Computed values

| Formula | System | Theory | Remark | Result |
|---|---|---|---|---|
| formation of SiClN(CH$_{3}$)$_{2}$* and an adsorbed chlorine atom from SiCl$_{2}$N(CH$_{3}$)$_{2}$* on silicon-terminated C49-type TiSi$_{2}$(021) (Miller indices for a < c < b) | - | optB88-vdW//rev-vdW-DF2 | the same calculation in rev-vdW-DF2 missed its lab check; the barrier may be too low, as DFT didn't follow the whole path | forward barrier E$_{a}$,fwd, referenced to the adsorbed reactant 0.16 eV |
| the reaction Ru(hfac)(CO)2* → Ru(hfac)(CO)* + CO* on Ru(0001) | hfac: hexafluoroacetylacetonate | rev-vdW-DF2 | this method missed its lab check | forward barrier E$_{a}$,fwd, referenced to the adsorbed reactant 0.52 eV |
| surface reaction HCl(ads) → Cl(ads) + H(ads) on Al/Co-terminated CoAl(110) | - | rev-vdW-DF2 | this method missed its lab check; the saddle is mainly another motion than the bond's breaking | forward barrier E$_{a}$,fwd, referenced to the adsorbed reactant 0.02 eV; E$_{a}$,app (from the gas-phase reactant) -0.24 eV |
| CH$_{2}$N* → CH$_{2}$* + N* on Ir(111) | - | r2SCAN+rVV10//rev-vdW-DF2 | the same calculation in rev-vdW-DF2 missed its lab check | forward barrier E$_{a}$,fwd, referenced to the adsorbed reactant 1.73 eV |
| surface decomposition of MoO$_{2}$I* to MoO$_{2}$* + I* on the Si termination of tetragonal-phase MoSi$_{2}$(112) | - | rev-vdW-DF2 | this method missed its lab check; the surface itself rearranges | forward barrier E$_{a}$,fwd, referenced to the adsorbed reactant 0.06 eV |
| *CH$_{2}$CCHCCH$_{2}$ → *CH$_{2}$CCHCCH + *H on the Al/Ni-terminated NiAl(110) facet | - | rev-vdW-DF2 | this method missed its lab check | forward barrier E$_{a}$,fwd, referenced to the adsorbed reactant 1.06 eV |
| CH$_{2}$OH* → CHOH* + H* on Mo(110) | - | r2SCAN+rVV10//rev-vdW-DF2 | the same calculation in rev-vdW-DF2 missed its lab check | forward barrier E$_{a}$,fwd, referenced to the adsorbed reactant 0.67 eV |
| the reaction AlH3Cl* → AlH2Cl* + H* on Al/Rh-terminated RhAl(110) | - | r2SCAN+rVV10//rev-vdW-DF2 | the same calculation in rev-vdW-DF2 missed its lab check | forward barrier E$_{a}$,fwd, referenced to the adsorbed reactant 0.06 eV |
| splitting of chemisorbed AlCl2I into adsorbed AlCl2 and an iodine adatom on Al-terminated θ-CuAl2(001) | - | rev-vdW-DF2 | this method missed its lab check | forward barrier E$_{a}$,fwd, referenced to the adsorbed reactant 0.29 eV; E$_{a}$,app (from the gas-phase reactant) -1.70 eV |
| reaction Ta(N(CH3)2)4(NH3)* → Ta(N(CH3)2)4* + NH3* on N-terminated ε-TaN(10-11) | - | rev-vdW-DF2 | this method missed its lab check | forward barrier E$_{a}$,fwd, referenced to the adsorbed reactant 0.48 eV |
| loss of one H atom from adsorbed CH$_{3}$CH(CH$_{3}$)CH$_{3}$ to the surface, forming CH$_{3}$CH(CH$_{2}$)CH$_{3}$* and H*, on Al-terminated Al$_{3}$Ti(110) | - | r2SCAN+rVV10//rev-vdW-DF2 | the same calculation in rev-vdW-DF2 missed its lab check | forward barrier E$_{a}$,fwd, referenced to the adsorbed reactant 1.74 eV; E$_{a}$,app (from the gas-phase reactant) 1.41 eV |
| breakup of surface-bound RhCl(PF3)2 into adsorbed RhCl(PF3) and PF3 fragments on the (111) face of rhodium already carrying 5.1 C2H5 per square nanometer | 1.57 nm² cell | optB88-vdW//rev-vdW-DF2 | the same calculation in rev-vdW-DF2 missed its lab check on clean surfaces' barriers | forward barrier E$_{a}$,fwd, referenced to the adsorbed reactant 0.24 eV; E$_{a}$,app (from the gas-phase reactant) -1.70 eV; coverage-induced shift of the transition-state energy from its clean-surface value, both relative to the gas phase 1.57 eV |
| the reaction BO* → B* + O* on Ru/Si-terminated CsCl-type RuSi(110) | - | RPBE//rev-vdW-DF2 | the surface itself rearranges | forward barrier E$_{a}$,fwd, referenced to the adsorbed reactant 2.62 eV |
| *C$_{2}$H$_{2}$ → *CHC + *H on the Co/Si-terminated CoSi(100) facet | - | optB88-vdW//rev-vdW-DF2 | the same calculation in rev-vdW-DF2 missed its lab check | forward barrier E$_{a}$,fwd, referenced to the adsorbed reactant 0.83 eV; E$_{a}$,app (from the gas-phase reactant) -1.10 eV |
| the reaction Zn(C2H5)(acac)* → Zn(acac)* + C2H5* on Cu(111) | acac: acetylacetonate | RPBE//rev-vdW-DF2 | the reactant is unbound in this method, so this means little; the top lies below the separated reactants or products | forward barrier E$_{a}$,fwd, referenced to the adsorbed reactant -0.05 eV |
| loss of one H atom from adsorbed CH$_{2}$OH to the surface, forming HCHO* and H*, on Si-terminated Mo$_{5}$Si$_{3}$(110) | - | optB88-vdW//rev-vdW-DF2 | the same calculation in rev-vdW-DF2 missed its lab check | forward barrier E$_{a}$,fwd, referenced to the adsorbed reactant 0.82 eV |
| cyclo[C(C)CCHCHCH]* -> CCHCHCHCC* on Al/Sc-terminated Al$_{3}$Sc(111) | - | r2SCAN+rVV10//rev-vdW-DF2 | the same calculation in rev-vdW-DF2 missed its lab check | forward barrier E$_{a}$,fwd, referenced to the adsorbed reactant 0.86 eV |
| the reaction Ni(CH2CCH2)* → Ni* + CH2CCH2* on Si-terminated NiSi2(111) | - | RPBE//rev-vdW-DF2 | the saddle has no imaginary mode on a rigid slab | forward barrier E$_{a}$,fwd, referenced to the adsorbed reactant 0.14 eV |
| loss of one Cl atom from adsorbed SiClOCH$_{3}$ to the surface, forming SiOCH$_{3}$* and Cl*, on Si-terminated NbSi$_{2}$(10$\bar{1}$2) | - | rev-vdW-DF2 | this method missed its lab check | forward barrier E$_{a}$,fwd, referenced to the adsorbed reactant 0.47 eV |
| H loss from SiH$_{2}$Cl* to give SiHCl* and H* on the Si-terminated (210) facet of HfSi (axis convention b < c < a) | - | optB88-vdW//rev-vdW-DF2 | the same calculation in rev-vdW-DF2 missed its lab check | forward barrier E$_{a}$,fwd, referenced to the adsorbed reactant 0.37 eV |
| the reaction Ti(CH3CH(CH3)O)4(NH3)* → Ti(CH3CH(CH3)O)3(NH3)* + CH3CH(CH3)O* on N/Ti-terminated TiN(100) | - | optB88-vdW//rev-vdW-DF2 | the same calculation in rev-vdW-DF2 missed its lab check | forward barrier E$_{a}$,fwd, referenced to the adsorbed reactant 1.11 eV |
| *AlFI → *AlI + *F on the Al/Ir-terminated IrAl(110) facet | - | rev-vdW-DF2 | this method missed its lab check | forward barrier E$_{a}$,fwd, referenced to the adsorbed reactant 1.07 eV |
| surface step cyclo[C(CH$_{2}$CH$_{3}$)(SiH$_{2}$)CHCHCHCH]* → cyclo[C(CH$_{2}$CH$_{3}$)(SiH)CHCHCHCH]* + H* on the Ni-terminated δ-Ni$_{2}$Si(100) surface, axes b < a < c | - | r2SCAN+rVV10//rev-vdW-DF2 | the same calculation in rev-vdW-DF2 missed its lab check | forward barrier E$_{a}$,fwd, referenced to the adsorbed reactant 0.18 eV |
| WF$_{3}$* → WF$_{2}$* + F* on W(110) | - | RPBE//rev-vdW-DF2 | - | forward barrier E$_{a}$,fwd, referenced to the adsorbed reactant 0.59 eV |